| compound | space group | case | functional | remark | surface energy [J/m2] |
|---|---|---|---|---|---|
| tetragonal Ca₃SnSe₄ (110) surface | P4/mmm | slab thickness = 5.9 Å | HSE06 hybrid DFT | - | 0.3 |
| hexagonal La₃ZnAl₃Si₂ (10-10) surface | P-62m | slab thickness = 18.7 Å | DFT-LDA | doubtful: it includes the strain energy of another functional's geometry | 1.2 |
| orthorhombic UReB₄ (010) surface | Cmmm | slab thickness = 9.3 Å | SevenNet-0 (machine-learned potential) | - | 2.0 |
| orthorhombic Rb₃Li₂I₅ (010) surface | Immm | slab thickness = 9.1 Å | r2SCAN+D3(BJ)-ATM | doubtful: the cells may differ in a second way, such as a distortion that only some of them made, so their differences needn't come from the stated change | 0.2 |
| WRu2Ga | P4/mmm | (110) surface, 8.4 Å film | DFT-LDA | doubtful: it includes the strain energy of another functional's geometry | 2.6 |
| NdSF | P4/nmm | (001) surface, 13.6 Å film | r2SCAN meta-GGA | doubtful: the cell isn't fully relaxed | 0.6 |
| tetragonal MgMnSi (100) surface | P4/nmm | slab thickness = 3.8 Å | r2SCAN meta-GGA | doubtful | 1.3 |
| ErPdAsP | P4/nmm | (100) surface, 3.9 Å film | MACE-MPA-0 (machine-learned potential) | - | 1.0 |